Calculated properties

## AlP (P63/mmc)
DFT-PBE results
density of electronic states g(E) within roughly 0.2 eV on either side of the Fermi level: 0.139 states/eV per atom
total energy per atom referenced to the zinc-blende (B3) structure: 280.4 meV atom⁻¹

## zirconium(IV) telluride (P-3m1, No. 164)
LDA (VWN) results
density of electronic states g(E) within roughly 0.2 eV on either side of the Fermi level: 0.345 states/eV per atom
mean Fermi velocity ⟨v<sub>F</sub>⟩: 5.347 10⁵ m/s

## Co<sub>3</sub>Ni<sub>3</sub>PdZn (P4mm, No. 99), ε<sub>biax</sub> = -0.5% in the (110) plane
DFT-PBEsol results
density of electronic states g(E) within roughly 0.2 eV on either side of the Fermi level: 1.199 states/eV per atom
spin polarization near E<sub>F</sub>: -73.01 %
maximum site-projected spin moment: 1.738 μ_B
total energy per atom referenced to zero strain: 0.573 meV atom⁻¹
average in-plane normal stress (+ tensile, − compressive): -1.245 GPa

## NbWSSe<sub>3</sub> (P3m1, No. 156), ε<sub>biax</sub> = -0.5% in the (0001) plane
GFN1-xTB (tight binding) results
density of electronic states g(E) within roughly 0.2 eV on either side of the Fermi level: 0.789 states/eV per atom
total energy per atom referenced to zero strain: 0.492 meV atom⁻¹
average in-plane normal stress (+ tensile, − compressive): -0.723 GPa

## TiVO<sub>4</sub> (Cmmm, No. 65)
DFT-PBE results
density of electronic states g(E) within roughly 0.2 eV on either side of the Fermi level: 0.483 states/eV per atom
maximum site-projected spin moment: 0.765 μ_B
structural energy difference relative to the C2/c form: 11.27 meV atom⁻¹

## SnGe (P2/c, No. 13)
WC results
density of electronic states g(E) within roughly 0.2 eV on either side of the Fermi level: 0.435 states/eV per atom
mean Fermi velocity ⟨v<sub>F</sub>⟩: 10.71 10⁵ m/s

## MoRe (Pm-3m, No. 221)
DFT-PBE results
density of electronic states g(E) within roughly 0.2 eV on either side of the Fermi level: 0.990 states/eV per atom
mean Fermi velocity ⟨v<sub>F</sub>⟩: 6.000 10⁵ m/s
Voigt–Reuss–Hill shear modulus: 124.3 GPa
Young's modulus (Voigt–Reuss–Hill average): 328.4 GPa
structural energy difference relative to the Cmm2 form: -20.67 meV atom⁻¹
ν<sub>VRH</sub>: 0.322

## GeSn<sub>5</sub> (P3m1, No. 156), -1.5% strain applied along the [0001] axis
LAK results
density of electronic states g(E) within roughly 0.2 eV on either side of the Fermi level: 0.044 states/eV per atom

## TaVC (P3m1)
optB88-vdW results
density of electronic states g(E) within roughly 0.2 eV on either side of the Fermi level: 0.383 states/eV per atom
mean Fermi velocity ⟨v<sub>F</sub>⟩: 2.599 10⁵ m/s

## C15 ZrZn<sub>2</sub> (Fd-3m, No. 227)
DFT-PBE results
density of electronic states g(E) within roughly 0.2 eV on either side of the Fermi level: 1.231 states/eV per atom

## barium vanadium trisulfide (P6<sub>3</sub>/mmc, No. 194)
DFT-r2SCAN results
density of electronic states g(E) within roughly 0.2 eV on either side of the Fermi level: 0.575 states/eV per atom
spin polarization near E<sub>F</sub>: 80.01 %
maximum site-projected spin moment: 1.101 μ_B

## nickeline (nickel monoarsenide) (P6<sub>3</sub>/mmc, No. 194), P63/mmc before relaxation
DFT-PBE results
density of electronic states g(E) within roughly 0.2 eV on either side of the Fermi level: 0.593 states/eV per atom

## Mn<sub>2</sub>NiAu (P4/mmm, No. 123)
vdW-DF2 results
density of electronic states g(E) within roughly 0.2 eV on either side of the Fermi level: 0.692 states/eV per atom
mean Fermi velocity ⟨v<sub>F</sub>⟩: 4.156 10⁵ m/s
spin polarization near E<sub>F</sub>: -54.32 %
maximum site-projected spin moment: 3.703 μ_B

## Ni<sub>2</sub>AgCu<sub>3</sub> (Pm, No. 6)
DFT-PBE results
density of electronic states g(E) within roughly 0.2 eV on either side of the Fermi level: 0.622 states/eV per atom

## PbB<sub>2</sub>CGe (Ima2, No. 46), pressurized to 9 GPa
revPBE results
density of electronic states g(E) within roughly 0.2 eV on either side of the Fermi level: 0.148 states/eV per atom

## CdSnHg<sub>2</sub>Te<sub>4</sub> (Pmmm, No. 47)
r²SCAN+rVV10 results
density of electronic states g(E) within roughly 0.2 eV on either side of the Fermi level: 0.310 states/eV per atom

## TaNbS<sub>3</sub>Se (P3m1, No. 156), (0001) in-plane biaxial strain of +1.6%, no out-of-plane cell relaxation
PBE+D3(BJ) results
density of electronic states g(E) within roughly 0.2 eV on either side of the Fermi level: 0.859 states/eV per atom
total energy per atom referenced to zero strain: 6.723 meV atom⁻¹
average in-plane normal stress (+ tensile, − compressive): 3.620 GPa

## In3PSb2 (P3m1)
DFT-PBE results
density of electronic states g(E) within roughly 0.2 eV on either side of the Fermi level: 0.065 states/eV per atom

## Ni2CuAl3 (P4mm), +2.4% uniaxial strain along [001]
PW91 results
density of electronic states g(E) within roughly 0.2 eV on either side of the Fermi level: 0.347 states/eV per atom
total energy per atom referenced to zero strain: 2.782 meV atom⁻¹
uniaxial stress (tension positive): 2.833 GPa

## K<sub>2</sub>ReF<sub>4</sub>Cl<sub>2</sub> (P4/mmm, No. 123), pressurized to 1.5 GPa
vdW-DF-cx results
remark: doubtful
density of electronic states g(E) within roughly 0.2 eV on either side of the Fermi level: 0.425 states/eV per atom

## TaWTe<sub>4</sub>, 2D form, biaxial in-plane strain ε = +1.5%
DFT-r2SCAN results
density of electronic states g(E) within roughly 0.2 eV on either side of the Fermi level: 0.577 states/eV per atom

## TiNb2TaC4 (P2/m), +4.5% uniaxial strain along [100]
LAK results
density of electronic states g(E) within roughly 0.2 eV on either side of the Fermi level: 0.332 states/eV per atom

## GePbC (P3m1, No. 156)
WC results
density of electronic states g(E) within roughly 0.2 eV on either side of the Fermi level: 0.323 states/eV per atom

## Si<sub>7</sub>C<sub>3</sub> (Imm2, No. 44), pressurized to 16 GPa
DFT-r2SCAN results
density of electronic states g(E) within roughly 0.2 eV on either side of the Fermi level: 0.253 states/eV per atom